Simulation summary

When BaK2Ge4B14N14 in P1 is calculated with r²SCAN, the magnetization M is 0.0 μ_B/atom.

When YGdRb2O4 in P2/m is calculated with r2SCAN+rVV10, the magnetization M is 0.0 μ_B/atom.